Calculated properties

Within hybrid DFT (HSE06), Li<sub>5</sub>AgAs<sub>2</sub> in Pmmn is found to have a formation energy from the elements of -0.68 eV per atom.
NaZnWN3 in Cmme was studied in hybrid DFT (HSE06), where its theoretical E<sub>g</sub> (direct) equals 2.14 eV.
Within r²SCAN+rVV10, RbNa<sub>3</sub>HF<sub>3</sub> in Pm-3m is found to have a volume per atom of 16.2 Å³ per atom.
Within r²SCAN+rVV10, As4Te3S3 in P21 is found to have a density of 4.76 g/cc, an energy relative to competing phases of 14 meV atom⁻¹ and an E<sub>coh</sub> of 2.98 eV per atom.